DFT results

Formula; Functional; Result
NiS(02-21) (R3m) on PtAs2(110) (Pa-3); r2SCAN+rVV10; "shortest distance across 2.26 Å; interface dipole 0.58 eV"
Mo2N(001) (I41/amd) on C(111) (Fd-3m); r2SCAN+rVV10; shortest distance across 1.50 Å
Mg(0001) (P63/mmc) on MoS2(0001) (P63/mmc); r2SCAN+rVV10; "shortest distance across 2.63 Å; interface dipole -0.89 eV"
Lu(0001) (P63/mmc) on RuTe2(111) (Pa-3); r2SCAN+rVV10; "shortest distance across 2.81 Å; interface dipole -1.12 eV"
C(100) (Fd-3m) on Cu2ZnGeSe4(001) (I-42m); r2SCAN+rVV10; shortest distance across 1.91 Å
TbAs(100) (Fm-3m) on V2Se9(110) (C2/c); r2SCAN+rVV10; "shortest distance across 2.70 Å; interface dipole -1.23 eV"
NiGe(001) (Pnma) on MoSe2(0001) (P63/mmc); r2SCAN+rVV10; "shortest distance across 2.61 Å; interface dipole 0.12 eV"
V2AlC(0001) (P63/mmc) on BaSe(100) (Fm-3m); r2SCAN+rVV10; "shortest distance across 2.53 Å; interface dipole 2.74 eV"